Computed values

AlAsO4 (P21)
functional: HSE
calculated minimum vertical band gap: 6.330 eV

Sn3Ge2C (I-4m2)
functional: WC
calculated band gap: 0.00 eV

BeZn4SSe4 (R3m)
functional: GGA-PBEsol
lowest optical phonon frequency at Γ (imaginary shown as negative): 39.83 cm⁻¹

VWRhPd (Pmmm)
functional: r²SCAN
incompressibility: 267 GPa